Simulation summary

## YCu in Pm-3m
PBEsol results
bulk resistivity at room temperature: 18 μΩ-cm